Simulation summary

r2SCAN+D3(BJ) gives NiTa2Se6 (C2/m) a mean layer spacing of 6.226 Å.

r2SCAN+D3(BJ) predicts that TaPtS2Se2 (Cm) has a mean layer spacing of 5.913 Å.

r2SCAN+D3(BJ) predicts that monoclinic NbMoVS6 (Cm, No. 8) has a mean layer spacing of 5.995 Å.

HSE06+D3 predicts that GaAlSeS (P-3m1) (remark: doubtful: the cells may differ in a second way, such as a distortion that only some of them made, so their differences needn't come from the stated change) has a mean layer spacing of 8.096 Å.

r2SCAN+D3(BJ) gives monoclinic NbRhSe2Te2 (Pm, No. 6) a mean layer spacing of 6.378 Å.

HSE06+D3 gives monoclinic Mo2WSSe5 (Cm, No. 8) a mean layer spacing of 6.524 Å.

HSE06+D3 predicts that monoclinic SbSeCl (C2/m, No. 12) has a mean layer spacing of 6.287 Å.

r2SCAN+D3(BJ) gives monoclinic VZr2Hf2Se10 (C2/m, No. 12) a mean layer spacing of 6.088 Å.

r2SCAN+D3(BJ) gives HfPt4S4Se6 (Cm) a mean layer spacing of 5.726 Å.

HSE06+D3 gives As2O3 (P21) a mean layer spacing of 4.528 Å.

r2SCAN+D3(BJ) predicts that monoclinic TiS2I2 (C2/m, No. 12) has a mean layer spacing of 6.877 Å.

r2SCAN+rVV10 predicts that MnAsS4 (C2/m) has a mean layer spacing of 5.733 Å.

r2SCAN+D3(BJ) predicts that W3Mo2S5Se5 (Cm) has a mean layer spacing of 6.382 Å.

r2SCAN+D3(BJ) predicts that Hf2VS4Se2 (C2/m) has a mean layer spacing of 5.886 Å.

r2SCAN+D3(BJ) predicts that Pt2STe3 (C2/m) has a mean layer spacing of 6.030 Å.

r2SCAN+D3(BJ) predicts that Mo5S6Se4 (Cm) has a mean layer spacing of 6.322 Å.

r2SCAN+D3(BJ) gives monoclinic Ti2TaHfSe8 (Cm, No. 8) a mean layer spacing of 6.147 Å.

HSE06+D3 predicts that a sheet of H4NI (P4/nmm) (2 layers) has a mean layer spacing of 4.528 Å.

r2SCAN+D3(BJ) gives monoclinic VMoS4 (Cm, No. 8) a mean layer spacing of 5.934 Å.

r2SCAN+D3(BJ) predicts that monoclinic Sn5CdO6 (Pm, No. 6) has a mean layer spacing of 4.707 Å.

r2SCAN+D3(BJ) predicts that monoclinic Ga3In3Se4Te2 (Cm, No. 8) has a mean layer spacing of 8.542 Å.

r2SCAN+D3(BJ) predicts that monoclinic Ni2Se3S (C2/m, No. 12) has a mean layer spacing of 4.915 Å.

HSE06+D3 predicts that monoclinic TiZrHf2Se8 (C2/m, No. 12) has a mean layer spacing of 6.276 Å.

rVV10 predicts that monoclinic BiSb2GaSe6 (Cm, No. 8) has a mean layer spacing of 9.784 Å.